Rh$_3$Ru$_3$Na$_2$P$_5$ (Imm2)
functional: a learned potential, on a structure that the potential relaxed and DFT didn't
volume of the MLFF-optimized structure without DFT optimization: 14.82 Å³/atom
energy of formation ΔE$_f$ from a machine-learned interatomic potential at the geometry optimized with that potential rather than DFT: -0.621 eV atom⁻¹
MLIP energy above competing phases (MLIP-relaxed structure, no DFT relaxation): 43 meV per atom

Li2Lu2Cu2P3 (P-3m1), (0001) surface
functional: RPBE
E$_{ads}$(H) from RPBE: 0.00 eV

AuBa$_3$H$_5$ (P$\bar{6}$m2)
functional: DFT (r2SCAN)
net magnetic moment μ: 0.00 μB/atom

WBeN$_2$ (P6$_3$/mmc)
functional: DFT (r2SCAN)
average volume per atom: 8.3 Å³/atom

GdKBr$_4$ (P2/m)
functional: r2SCAN+rVV10
net magnetic moment μ: 0.00 μB/atom

BiO(IO$_3$) (bismuth oxyiodate) (Pca2$_1$), (010) surface
functional: r2SCAN+rVV10
χ (semilocal DFT): 3.19 eV
semilocal ionization energy: 6.08 eV

NaCl-type cadmium selenide(100)
functional: DFT (PBE)
surface energy σ: 0.13 J/m²

CuS (copper monosulfide) (P6$_3$mc), (21$\bar{3}$0) surface
functional: DFT (r2SCAN)
work function φ: 5.73 eV